Computed values

r2SCAN run on interstitially incorporated Cu in amorphous WO3, defect charge +1, energetically preferred site of each cell, arithmetic mean over cells (remark: this method missed its lab check; a learned potential made the glass) finished: shortest interatomic distance from Cu = 1.92 Å